r2SCAN ΔSCF on r2SCAN+rVV10 geometries predicts that a surface Hf atom (bonded to 5 O, and to Cl of the adsorbate; 0.9 Å below the adsorbate-free surface's top heavy atom; one of 2 alike) beside intact adsorbed SiCl4 on clean m-HfO2(001) (areal coverage of 0.95 per square nanometer) (remark: its lab check passed, but had no case like this; the surface is metastable, as it has a lower form; its calibration, in a metal, may not carry over; at best metastable, as a reacted form is lower; less sure for a transition metal in a compound) has a Hf 4f7/2 core ionization energy (relative to the vacuum level of the surface with no adsorbate, calibrated using one experimental peak) of 22.24 eV.

PBE0-D3(BJ) on r2SCAN+rVV10 geometries predicts that the reaction Al-O + H2 → Al-H + H-O of one molecule with one Al-O bond in a-Al3O3N (single bond of length 1.74 Å chosen for a low saddle-point energy, nearest neighbours 3 O and 1 N for the attacked Al and 3 Al for the leaving O, angles to the bond at the latter 117° and 126°) (remark: the same calculation in r2SCAN+rVV10 missed its lab check on reaction energies; a learned potential made the glass; other bonds change too; the search is unsure in glasses with a metal; the attacked bond doesn't fully break) has a reaction energy ΔE referenced to the isolated molecule and the bare glass, negative if favorable of 0.85 eV.

ωB97M-V/C-PCM//B3LYP-D4 gives the aqueous oxidation of the Si-Si bond of SiF3-SiF3 (a cluster model of silicon) by peracetic acid (explicit solvation by 3 extra waters, 1 molar etchant, oxidation in more than one elementary step) (remark: this method missed its lab check; the change with temperature is unreliable) a log10 of the pseudo-first-order Eyring rate constant per bond in s⁻¹ at 80 °C and 1 mol/L etchant of 8.6.

RPBE//rev-vdW-DF2 predicts that the cleavage of HCOOH* into CHOH* and O* on the (10-15) face of ruthenium predosed with 1.2 chd per square nanometre (1.69 nm² cell, chd: 1,3-cyclohexadiene) (remark: not checked against measurements) has a reaction energy E_rxn, non-interacting separate adsorbates of -0.81 eV.

r2SCAN+rVV10 predicts that a short-circuited RhAl(110)/wurtzite AlN(0001)/RhAl(110) capacitor (8 cation planes thick, CsCl-type RhAl strained to fit the film, abrupt single-domain model, polarized from bottom to top, with one N vacancy in the outermost layer at the top interface, one per 83 Å², neutral cell) (remark: not checked against measurements; the electrode is strained by up to 6.4%) has a d(vacancy–nearest Rh) after relaxation of 2.74 Å, a d(vacancy–nearest N) after relaxation of 2.99 Å and a d(vacancy–nearest Al) after relaxation of 1.67 Å.

DFT (r2SCAN) gives vanadium on the aluminum site in RhAl [Pm-3m] a QTAIM atomic charge q(V) of 1.12 e, a magnetic moment on the V atom of 1.82 μB, a defect relaxation volume of 2.2 Å³, a nearest V–Rh separation of 2.62 Å and a nearest V–Al separation of 2.95 Å.

HISS predicts that interstitial O atom in the vicinity of the a-Al2O3/a-InGaZnO4 interface (distance 6.0 Å into a-InGaZnO4 from interface 2, bonding: 2 O (q = +2), 1 Ga + 3 In + 1 Zn (q = -2)) (remark: one site in one model; a metastable level in HSE06; the glass itself may hold the carrier; the defect moves or rebonds away from this site; the same calculation in HSE06 missed its lab check) has a 0/-1 trap level above the valence band edge of amorphous InGaZnO4 of 2.88 eV.

DD-PBE0 on HSE06 geometries gives a vacancy of Si next to interstitial Li in diamond cubic Si [Fd-3m] (charge +1, spin 1, about C3v symmetry, nucleus: Si with 4 Si at 2.36 Å, 5.82 Å from the atom with the most spin, mean of 3 alike) an atomic spin population (Voronoi partitioning) of 0.013 electrons.

hybrid DFT (HSE06) predicts that lanthanum on the hafnium site paired with yttrium on the hafnium site in hafnon (HfSiO4) (lowest-energy configuration for each charge state) (remark: the supercell may bias an open shell's anisotropy; not checked against measurements) has a defect level E(0/-1) − Ev, hydrostatic strain with ΔV/V₀ = -1.5% of 0.490 eV, a defect level E(0/-1) − Ev, hydrostatic strain with ΔV/V₀ = +1.5% of 0.514 eV, a (0/-1) charge transition level above the VBM at -2% biaxial strain in the (001) plane of 0.581 eV, a (0/-1) charge transition level above the VBM at -1% strain under uniaxial stress along [100], most favorable defect orientation of 0.500 eV and a (0/-1) charge transition level above the VBM at +1% strain under uniaxial stress along [100], most favorable defect orientation of 0.489 eV.

DD-PBE0 on HSE06 geometries predicts that Mn on Ge's site in rutile GeO2 [P42/mnm] (charge -1, spin 2, about D2h symmetry, nucleus: Ge with 6 O at 1.87 to 1.93 Å, 3.41 Å from the atom with the most spin, mean of 4 alike) (remark: the isotropic part lacks core polarization) has an isotropic hyperfine coupling A_iso of the ⁷³Ge nucleus of -1.11 MHz and a uniaxial part (A∥ − A_iso)/2 of the Ge-73 hyperfine tensor of -0.09 MHz.

LAK on r2SCAN geometries gives an O atom (bonded to 1 In and 3 Zn; 3.25 Å from the defect) at interstitial H (charge +1; as a hydroxyl; nearest metals Zn at 2.3 Å, Zn at 2.4 Å, Zn at 2.6 Å, Zn at 2.6 Å and Zn at 2.6 Å) in amorphous InZnO_x (In/Zn = 1/2) (remark: such values missed their lab check; a learned potential made the glass; the sign means little, as η is near 1) a ¹⁷O quadrupole coupling constant (C_Q) of -1.25 MHz.

RPBE//rev-vdW-DF2 predicts that the bond-breaking step BH3* → BH2* + H* on iodine-precovered molybdenum (321), 6.3 I nm⁻² (cell cross-section 1.11 nm^2) (remark: not checked against measurements) has a reaction energy E_rxn, non-interacting separate adsorbates of -0.39 eV.

DFT (r2SCAN) predicts that a Ga atom (bonded to 4 O; 3.77 Å from the defect) at an O vacancy with one H 3.4 Å away (charge -1; as H on metal; the missing O was bonded to 3 In and 1 Zn; the metals nearest to the vacant site are Ga at 1.6 Å, In at 1.7 Å, In at 2.4 Å, Zn at 3.0 Å and In at 3.6 Å) in amorphous In-Ga-Zn oxide (In:Ga:Zn = 2:1:1) (remark: such values missed their lab check; a learned potential made the glass; metals trap two of the electrons, and in HSE06 such forms are almost never as stable as charge +1) has a gallium-71 quadrupolar coupling C_Q of 19.0 MHz and an EFG asymmetry parameter η of 0.70.

DD-PBE0 on HSE06 geometries predicts that W on Al's site in wurtzite AlN [P63mc] (charge 0, spin 3/2, about Cs symmetry, nucleus: Al with 4 N at 1.88 to 1.89 Å, 3.23 Å from the atom with the most spin) (remark: the ground state is unsure) has an e²qQ/h of ²⁷Al of 2.41 MHz and an atomic spin population (Voronoi partitioning) of 0.018 electrons.

r2SCAN+rVV10 predicts that the reaction Si-C + HBr → Si-Br + H-C of one molecule with one Si-C bond in OSG network (SiCOH) of composition Si32C16O48H32 whose bridging units are 25% CH2 (at the saddle point for cleavage of one 1.87 Å bond selected for a low-lying TS, attacked Si coordinated to 2 O and 2 C, departing C to 2 H and 2 Si at 109°, 110° and 111° relative to that bond) (remark: the glass is a bond-switching model; the highest of 2 saddles) has a net Bader charge of the silicon atom under attack of 2.94 e, a leaving C Bader charge of -0.71 e, a Bader charge on the Br atom of the molecule of -0.76 e and a net Bader charge on the transferring H of -0.08 e.

HISS + transition-state theory with a kT/h prefactor predicts that an O vacancy near the SiO2 interface on the polar faces of 4H-SiC (model 4) (5.1 Å into the amorphous SiO2 from interface 1, the Si face, (0001), of 4H-SiC against SiO2, total charge 0, reaction: Si-Si + a free H atom → Si• + H-Si, or a bridge of H) (remark: one path at one site in one model; not checked against measurements) has a log10 kr (s⁻¹, ZPE-corrected, T = 125 °C) of -16.5 and a log10 kr (s⁻¹, ZPE-corrected, T = 400 °C) of -4.2.

PBEsol on rescaled r2SCAN geometries gives a free-standing 0.67 nm thick (100) film of NbP [I41md] (4 atomic layers, with 2.6 N atoms/nm² adsorbed in an ordered layer on the top face, 300 K, current along [010]) (remark: not checked against measurements; functionals differ widely on its moments) a ballistic Landauer conductance per unit width at μ − EF = -0.2 eV of 3.66 G₀/nm, a ballistic Landauer conductance per unit width at μ − EF = -0.1 eV of 3.75 G₀/nm, a ballistic Landauer conductance per unit width at μ − EF = +0.1 eV of 2.95 G₀/nm and a ballistic Landauer conductance per unit width at μ − EF = +0.2 eV of 2.92 G₀/nm.

DFT (LDA) predicts that barium-doped Hf0.5Zr0.5O2 in the polar Pca2_1 phase, Ba on 6.25% of cation sites with compensating V_O on 3.12% of O sites (Hf15Zr15Ba2O62 SQS supercell, one configuration, matched to the polar phase's (111) plane at +2% biaxial strain, own lowest-energy orientation) (remark: not checked against measurements; the best-oriented polar phase is strongly distorted) has a calculated VBM–CBM gap (counting any defect levels) of 3.72 eV.

r2SCAN-D4//ωB97X-D3(BJ) predicts that the gas-phase ion-pair formation e⁻ + Zr(SiH3)(NMe2)3 → Zr(NMe2)3⁺ + SiH3⁻ + e⁻ (remark: not checked against measurements) has a 0 K thermochemical threshold energy of 6.57 eV.

RPBE on rescaled PBEsol geometries gives the (7 -1 1) surface plane of Ni [Fm-3m] (vicinal to (100), no surface reconstruction) (remark: not checked against measurements) a specific surface energy of 2.03 J/m².

LAK on r2SCAN geometries predicts that a Ga atom (bonded to 4 O; 3.48 Å from the defect) at an O vacancy (charge +2; the missing O was bonded to 2 Ga and 2 Zn; nearest metals Ga at 2.1 Å, Zn at 2.2 Å, Ga at 2.4 Å, Ga at 3.5 Å and Zn at 3.5 Å) in amorphous GaZnO_x (Ga/Zn = 2/1) (remark: such values missed their lab check; a learned potential made the glass; includes a lasting rearrangement of the glass) has a gallium-71 quadrupolar coupling C_Q of 13.5 MHz.

r2SCAN ΔSCF on r2SCAN+rVV10 geometries predicts that a surface O atom (bonded to 3 Al; 2.5 Å below the adsorbate-free surface's top heavy atom) beside intact adsorbed aniline on hydroxylated (0001) surface of α-Al2O3 with OH coverages of 5.1 nm⁻² (terminal) and 5.1 nm⁻² (bridging) (areal coverage of 0.73 per square nanometer) (remark: at best metastable, as a reacted form is lower; a bond of the surface opens) has an O 1s core ionization energy (relative to the vacuum level of the surface with no adsorbate, calibrated using one experimental peak) of 535.85 eV, an oxygen 1s core-electron binding energy shift (ΔCEBE) from the same level in the substrate of -0.67 eV, an initial-state term of ΔEB(O 1s) relative to the substrate line of -1.02 eV and a final-state (screening) contribution to the O 1s binding energy shift from the substrate line of 0.35 eV.

r2SCAN+rVV10 gives O3 on OH/H-terminated GaN(10-10), one OH per top Ga and one H per top N (molecular adsorption, coverage 1.01 nm⁻²) a net Bader charge of the adsorbate of -0.10 e and a VL shift upon adsorption of -0.09 eV.

ωB97M-V/SMD//B3LYP-D4 gives H2O2 attack on the Ge–O bond of Ge(OH)F2–OSiH3, a cluster model of the oxide of SiGe, in aqueous solution, with the O–O bond of H2O2 retained (explicit solvation by 3 further H2O, 1 mol dm⁻³ etchant, by an associative mechanism) (remark: this method missed its lab check) a reactant-complex free energy at 25 °C, referenced to the free reactants of 23.9 kJ/mol, a free energy of intermediate 1 (adduct) at 25 °C with respect to the separated reactants of 13.1 kJ/mol, a G(INT2, adduct) − G(separated reactants) at 25 °C of 11.5 kJ/mol, a relative Gibbs energy of the third transition state (Ge-O bond formation, 25 °C, separated reactants = 0) of 29.7 kJ/mol, a free energy of adduct intermediate IM3 with respect to the isolated reactants at 25 °C of 15.6 kJ/mol and a free energy of the H-transfer transition state TS4 relative to the isolated reactants at 25 °C of 23.4 kJ/mol.

PBE0-D3(BJ)//ωB97X-D3(BJ) predicts that the ligand-exchange pathway from Pt(CH2CHCH2)2 + BH3 to PtH(CH2CHCH2) + BH2CH2CHCH2 in the gas phase (remark: not checked against measurements) has a TS enthalpy at 298 K relative to separated reactants (singlet pathway, step 1 of 2) of -5.4 kJ/mol.

hybrid DFT (HSE06) predicts that nitrogen on the oxygen site paired with nitrogen on the oxygen site in periclase (MgO) (charge +2, spin 1, about D2h symmetry, nucleus: N with 1 N at 1.30 Å and 4 Mg at 2.03 to 2.32 Å, part of the defect and with the most spin, mean of 2 alike) has a ¹⁴N isotropic hyperfine coupling constant of 10.6 MHz, a nitrogen-14 anisotropic hyperfine parameter (A∥ − a)/2 of -11.6 MHz, a ¹⁴N NQCC of 1.78 MHz, an EFG asymmetry parameter η of 0.29, an atomic spin population (Voronoi partitioning) of 0.847 electrons and a site-projected net spin of s character (PAW sphere) of 0.018 electrons.

r2SCAN+rVV10 predicts that chlorine-modified α-quartz SiO2(0001), obtained from the bare siloxane-terminated surface by replacing 2.8 O/nm² with 2 Cl apiece (1.44 nm^2 surface supercell) (remark: a rebuilt layer, which a real surface needn't reach) has a highest occupied energy level in the top half of the slab with respect to vacuum of -8.44 eV and a lowest unoccupied state in the upper half of the slab, referenced to the vacuum level of -2.29 eV.

RPBE//rev-vdW-DF2 gives SiH3 on EtCp-precovered (1.9 nm⁻²) Co/Si-terminated CoSi(100) (cell cross-section 1.56 nm^2) (remark: the same calculation in rev-vdW-DF2 missed its lab check on clean surfaces) a formation energy ΔEf with respect to gaseous SiH4 and H2 of -0.60 eV.

HSE06 on r2SCAN geometries predicts that a Ga atom (bonded to 4 O; 2.91 Å from the defect) at interstitial H (charge +1; as a hydroxyl; nearest metals In at 2.6 Å, Ga at 2.7 Å, In at 2.7 Å, In at 2.8 Å and In at 2.8 Å) in amorphous multicomponent oxide with In, Ga and Zn cations in a mole ratio of 3:1:1 (remark: such values missed their lab check; a learned potential made the glass; the sign means little, as η is near 1) has a gallium-71 quadrupolar coupling C_Q of 14.9 MHz.

r2SCAN+rVV10//rev-vdW-DF2 gives the reaction Cu(s) + CH3CH2I(g) → CuI(s) + 3/4 C(s) + 5/4 CH4(g) (remark: not checked against measurements) a reaction energy without zero-point or thermal corrections of -1.24 eV, a free energy of reaction, ΔGr, at 200 °C and a partial pressure of 1 bar for each gas of -1.33 eV, a free energy of reaction, ΔGr, at 300 °C and a partial pressure of 1 bar for each gas of -1.35 eV and a free energy of reaction, ΔGr, at 400 °C and a partial pressure of 1 bar for each gas of -1.36 eV.

r2SCAN+rVV10 gives layered hexagonal (held flat) AlN with Be on 18.8% of the cation sites and compensating vacancies on 6.25% of the N sites (stress-free, one quasi-random Al39Be9N45 cell) a mean net Bader charge of Al of 2.52 e, a mean net Bader charge of Be of 1.73 e and a mean net Bader charge of N of -2.53 e.

DFT (r2SCAN) gives an O atom (bonded to 2 Ga and 1 Zn; 3.32 Å from the defect) at an O vacancy (charge +2; the missing O was bonded to 2 Ga and 1 Zn; nearest metals Zn at 2.5 Å, Ga at 2.9 Å, Ga at 2.9 Å, Zn at 2.9 Å and Ga at 3.1 Å) in amorphous Ga-Zn oxide (Ga:Zn = 1:1) (remark: not checked against measurements; a learned potential made the glass; includes a lasting rearrangement of the glass; without the cell's charged background, about 0.2 eV higher per unit of positive charge; with the core hole its sign may differ) an initial-state O 1s core-level binding energy shift relative to the O average in the defect-free film of 0.35 eV and an initial-state O 1s core-level binding energy shift relative to the same atom in the defect-free structure of 0.14 eV.